DFT results

Q: What does HSE06 + SOC give for electrons in Ga1 Ge1 O3 in P-31m, No. 162?
A: The (PF/τ)_max (300 K) is 2.3 ×10¹⁰ W/(m K² s), the (PF/τ)_max (600 K) is 6.3 ×10¹⁰ W/(m K² s) and the (PF/τ)_max (900 K) is 11 ×10¹⁰ W/(m K² s).